r²SCAN+rVV10 gives the (100) surface of Sr3CdO [P4/mmm] a surface energy per unit area of 0.6 J m-2.
DFT-PBEsol predicts that the (13-2) surface of Pd13Al2 [C2/m] has a surface energy per unit area of 1.6 J m-2.
r²SCAN+rVV10 predicts that Sr₂MgSb₂ [Cmc2₁, orthorhombic] has a modulus of elasticity in shear of 21 GPa and a Young's modulus E of 53 GPa.
r²SCAN+rVV10 predicts that SiSeS [P2₁/c, monoclinic] has a mass per unit volume of 3.08 g/cc, an energy relative to competing phases of 5 meV per atom and a cohesive energy per atom of 4.15 eV per atom. When SiSeS (phase not stated) is measured, the density is 2.67 g/cm³ (orthorhombic, shock-synthesised, X-ray density).
DFT-r2SCAN predicts that Mn₃Fe₃Si₂(0001) surface [R3m, rhombohedral] has a surface energy per unit area of 2.4 J m-2.
HSE06+D3 gives As2Te2Se [R-3m] a calculated Eg of 0.7 eV. In the lab, As2Te2Se (amorphous) shows an optical gap of 0.83 eV (298 K, photon energy where absorption coefficient is about 8 cm-1, optical transmission).
DFT-r2SCAN predicts that a S interstitial (Sᵢ) in Cu₇Ag [Pmmm, orthorhombic] has an Eb of one added S atom of -1.40 eV, a ΔV on adding one S atom of 25.0 Å3 and a difference in total cell magnetic moment (with minus without one interstitial S atom) of 0.00 μB.
DFT-r2SCAN gives the (4-1-32) surface of Ca13Au7 [R-3] a surface energy per unit area of 0.4 J m-2.
r²SCAN, against HSE06's band edges predicts that interstitial F in CaSi2B2O8 [Pnma] has a defect donor level below the conduction band edge of 7.01 eV, an acceptor level above the VBM of 1.68 eV and a depth of the defect's deepest level from the nearer band edge of 1.68 eV.
r²SCAN+rVV10 gives MgGeBr₄(0001) surface [R3̄m, rhombohedral] a semilocal electron affinity χ = E_vac − EC of 3.67 eV and a semilocal IP of 6.34 eV.
DFT-HSE06 predicts that InGa2AlO6 [P-1] has a calculated Eg of 4.2 eV.
r²SCAN+rVV10 gives CaBi₂Te₄(0001) surface [R3̄m, rhombohedral] a VBM depth below vacuum of 5.8 eV.
r²SCAN+rVV10 gives a neutral Te vacancy defect (Vac_Te) in Ag₂HgSnTe₄ [I4̄, tetragonal] (Te-rich) a ΔEf of 1.4 eV.
DFT-r2SCAN gives TaV₂C(130) surface [Cmcm, orthorhombic] a work function of 4.5 eV.
DFT-r2SCAN gives UFeGa(112̄1) surface [P6̄2m, hexagonal] a surface energy per unit area of 1.4 J m-2.
r²SCAN+rVV10 predicts that pseudocubic Si3P4 [P-43m] has a mass per unit volume of 2.66 g/cc, an energy relative to competing phases of 24 meV per atom and a cohesive energy per atom of 4.24 eV per atom.